{"compound": "(11-20)-oriented InGaAlAs3 surface", "space_group": "P3m1", "system": "slab thickness = 10.3 Å", "method": "revPBE", "calculated Eg (direct) [eV]": 1.031}
{"compound": "ordered Zr0.5Ti0.5N", "space_group": "P4/mmm", "method": "r2SCAN meta-GGA", "electronic DOS in a window of about ±0.2 eV centered on the Fermi energy [states/eV per atom]": 0.416, "⟨vF⟩ [10⁵ m/s]": 7.360}
{"compound": "B12P6As3Bi2Sb", "space_group": "Pm", "method": "r2SCAN meta-GGA", "cell volume per atom [Å3/atom]": 14}
{"compound": "TaNb2CN2", "space_group": "Pm", "method": "DFT (PBE)", "Ta3CN2–Nb3CN2 mixing energy (Amm2 endmembers as reference) [meV atom⁻¹]": -7.051}
{"compound": "GaPO4", "space_group": "I-4", "method": "DFT (PBEsol)", "mass density [g/cm3]": 3.035, "mean nearest-neighbor separation [Å]": 1.590, "average bond length from Ga to its 4 closest atoms [Å]": 1.827, "experiment": "GaPO4 (α-quartz homeotype, P3121): density = 3.57 g/cm³ (single crystal, 298 K)"}
{"compound": "ZrSe3", "space_group": "P21/m", "system": "sheet, 2 layers", "method": "DFT-LDA", "E_vac − E_VBM [eV]": 5.4}
{"compound": "SnPbSSe", "system": "sheet", "method": "DFT-LDA", "remark": "doubtful: it includes the strain energy of another functional's geometry", "mixing enthalpy ΔH_mix with respect to Sn2SSe and Pb2SSe in the same 2D structure [meV atom⁻¹]": -0.186}
{"compound": "(010)-oriented RuNiSi2 surface", "space_group": "Pmn2_1", "system": "slab thickness = 16.4 Å", "method": "MACE-MPA-0 (machine-learned potential)", "specific surface energy [J m⁻²]": 2.4}